At the TASK on r2SCAN+rVV10 geometries level, Re-doped HfS2 (P3̅m1), 11.1% Re_Hf, 1.7×10²¹ cm⁻³ (bulk layered crystal, periodic array of neutral dopants, at the undoped r2SCAN+rVV10 lattice, no spin-orbit coupling) (remark: not checked against measurements) shows a band center of the minority-spin Re d impurity band in the conduction band relative to E_VBM of 2.05 eV, a minority-spin Re d resonant band minimum in the conduction band relative to the VBM of 1.73 eV, a top of the minority-spin Re d level in the conduction band above the valence band edge of 2.31 eV, an electron filling of the minority-spin rhenium d level within the conduction band of 0.0 % and a fraction on the rhenium atom of the minority-spin Re d level in the conduction band of 54 %.